At the r²SCAN+rVV10 level, W7MoTe16 (Pm) (remark: without scattering by electrons; metallic, and in good metals electrons carry most of the heat; the lattice part leaves out scattering by electrons, so may be too high) shows a lattice contribution to the thermal conductivity along a at 300 K (Boltzmann transport, r2SCAN functional) of 1.66 W/m-K, a κ_lat,b (300 K, BTE, r2SCAN) of 10.70 W/m-K, a lattice thermal conductivity along [001] at 300 K obtained by solving the BTE with r2SCAN force constants of 13.40 W/m-K, an average lattice thermal conductivity κL at 300 K without isotope scattering (Boltzmann transport equation, r2SCAN) of 8.56 W/m-K and a largest principal value of the r2SCAN BTE lattice thermal conductivity tensor at 300 K of 13.40 W/m-K. At the HSE06 level, HgS (C2/c) shows a theoretical minimum direct band gap of 2.29 eV. As measured, HgS (cinnabar (alpha), P3121) has a band gap of 2.1 eV (direct). According to HSE06, CuBe18BSe16S4 (P-42m) has a theoretical VBM–CBM gap of 3.19 eV. According to r2SCAN, Sc3HfSi4O13N (C2/m) has a cell volume per atom of 11.6 Å3/atom. At the r2SCAN level, the (010) surface plane of Fe3Al2Si3 (P-1) (no spin) shows an E_surf of 2.00 J/m2. At the r2SCAN level, Co3Be13Al2 (I-4m2) shows a crystallographic density Dx of 3.78 g/cm³, an E_compound − E_competing phases of 6 meV per atom, a cohesion energy of 4.19 eV/atom and a density of states at the Fermi energy of 0.20 per eV per atom. At the r2SCAN level, the (331) surface plane of Sr2Pb (Fm-3m) shows an E_surf of 0.52 J/m2. At the r2SCAN level, the (112) surface plane of Cs2Zn2As2Cl (I4/mmm) shows an E_surf of 0.28 J/m2. According to r²SCAN+rVV10, Ge2SbAs3 (Pbam) has a ΔEf of -0.06 eV/atom. According to r²SCANh, of the electrons alone, at long wavelengths, ZrWO5 (P-1) has a n_max − n_min of 0.200 and an index of refraction (n) of 2.199. According to r2SCAN, Ag2ZnO2 (P41212) has a modulus of rigidity of 28 GPa and a tensile modulus of 76 GPa. According to AMSET without the carriers' screening of phonons (r²SCAN's bands fitted to HSE06's, with spin-orbit coupling), CdAsP (I212121) (temperature: 600, bands: hse06, carriers: electrons, doping: 19) has an intrinsic electron–polar-phonon scattering rate at 600 K of 76.1 per ps and a Seebeck coefficient calculated with AMSET at 600 K and an electron concentration of 10¹⁹ cm⁻³ of -277 μV K⁻¹. According to HSE06, NaLuF4 (P-3) has a theoretical VBM–CBM gap of 9.27 eV. According to HSE06, Sr2Ti5O12 (Amm2) has a theoretical VBM–CBM gap of 3.25 eV. At the r2SCAN level, Mg4TiN4 (P-1) shows a ΔEf of -1.17 eV/atom. According to AMSET without the carriers' screening of phonons (r²SCAN's bands fitted to HSE06's, with spin-orbit coupling), TlSe-type TlInS2 (I4/mcm) (temperature: 300, bands: hse06, carriers: electrons, doping: 19) has a Seebeck coefficient calculated with AMSET at 300 K and an electron concentration of 10¹⁹ cm⁻³ of -198 μV K⁻¹, a (S²σ)_max (n-type, T = 300 K, AMSET) of 1.8 μW/(cm K²), a (S²σ)_max along the best-performing axis (n-type, T = 300 K, AMSET) of 3.5 μW/(cm K²), an n-type power factor anisotropy at 300 K (AMSET, best-axis peak over worst-axis value at the same doping) of 3.6 and a maximum figure of merit zT under electron doping at 300 K using an assumed lattice thermal conductivity of 0.05.